Computed values

Task: estimate the HSE06 result for Cs3GeTeS3 (C2/m).
Answer: computed band gap 1.48 eV

Task: estimate the r²SCAN result for kagome Bi5Ti3Cs.
Answer: magnetic moment 0.00 μB per atom

Task: estimate the r²SCAN result for TiTaN3 (Ibca).
Answer: density 8.11 g/cm³, energy above competing phases 58 meV/atom and cohesive energy 6.82 eV/atom

Q: What does r²SCAN give for Co4LaCa3N4 (P-42m)?
A: The largest atomic moment is 1.35 μB, the magnetisation is 0.00 T, the size of the spin polarisation at Fermi level is 0.00 % and the lead of parallel spins over the best other order is -125 meV per magnetic atom.

Task: estimate the r²SCAN result for ZrRaO3 (Pm-3m).
Answer: bulk modulus 160 GPa

Q: What does G0W0 from r2SCAN give for Pt3Sc2Si2 (Pbam) (start: r²SCAN)?
A: The quasiparticle weight Z at the Fermi level by G0W0 from r2SCAN is 0.71, the narrowing of the bands at the Fermi level by G0W0 from r2SCAN is -14 % and the occupied bandwidth by G0W0 from r2SCAN is 8.09 eV.

Task: estimate the r2SCAN+rVV10 result for AgMoAsS (Pmn21).
Answer: density 6.95 g/cm³, energy above competing phases 95 meV/atom and cohesive energy 4.22 eV/atom

Task: estimate the r²SCAN result for RuBiO4 (P21).
Answer: shear modulus 62 GPa and Young's modulus 160 GPa

Q: What does r2SCAN+rVV10 give for MgRu2Se5 (P63/mmc)?
A: The density is 6.42 g/cm³, the energy above competing phases is 370 meV/atom, the cohesive energy is 4.00 eV/atom and the states at Fermi level is 0.26 per eV per atom.

Task: estimate the diffusion Monte Carlo on cohesion (with LDA's fixed nodes) result for Al6Ca10Si13N30 (P1).
Answer: cohesive energy by diffusion Monte Carlo 5.58 eV per atom

Task: estimate the HSE06 result for In3Te4Br (Cc).
Answer: computed least direct gap 1.63 eV

Q: What does r2SCAN+rVV10 give for NiAs2S4 (P21/m)?
A: The formation energy is -0.26 eV per atom.

Q: What does r2SCAN+rVV10 give for AgCoAs (P4/nmm)?
A: The density is 8.86 g/cm³, the energy above competing phases is 180 meV/atom, the cohesive energy is 3.71 eV/atom and the states at Fermi level is 0.53 per eV per atom.

Task: estimate the r²SCAN result for MoScNaO5 (Pna21) (no spin).
Answer: formation energy -2.64 eV per atom

Q: What does r2SCAN+U+rVV10 give for CoTaO4 (P21/c)?
A: The magnetic moment is 0.00 μB per atom.

Q: What does r²SCAN give for CuIn3Si2 (Pca21)?
A: The volume is 21.8 Å³ per atom.